Calculated properties

wurtzite AlN, Ta dopant on an Al site (TaAl), overall spin moment 0 μB when the defect charge is +2, 1 μB when it is +1 by r²SCAN (remark: such values missed their lab check) => structural relaxation energy of the q = +2 state from the atomic positions of the q = +1 state 0.82 eV, HR factor, q = +2, starting at the q = +1 geometry 18, ħΩ (charge +2, +2/+1 configuration coordinate) 39 meV, structural relaxation energy of the q = +1 state from the atomic positions of the q = +2 state 0.78 eV, HR factor, q = +1, starting at the q = +2 geometry 18, ħΩ (charge +1, +2/+1 configuration coordinate) 36 meV
diamond cubic Si, substitutional Nb impurity (NbSi) by HSE06 => E_rel (h⁺ capture at q = -1) 0.11 eV, average phonon energy for hole capture in charge state -1 39 meV, lower limit on the Huang–Rhys factor for hole capture by a center of charge -1 2.8, classical nonradiative hole-trapping barrier (defect charge -1 before capture) 0.73 eV, luminescence peak if a centre of charge -1 captures a hole radiatively 0.57 eV